Computed values

[r²SCAN+rVV10] bare, unpassivated NiSi(010) (space group No. 62, Pnma setting, b shortest), O atom (bonded to 2 Si and Ni of the surface) of reacted O3 (split into O (on Si) and 2 × O (on Ni and Si)), adsorbed at a surface density of 0.89 × 10¹⁴ per cm² (remark: the thin slab distorts; the surface is metastable, as it has a lower form; other products may be lower): smallest r(O–Si) to a substrate atom = 1.71 Å, O-Si bond length to surface (max) = 1.74 Å, O–Ni(surf) bond length = 2.15 Å, height above the topmost non-hydrogen atom of the adsorbate-free surface = 1.0 Å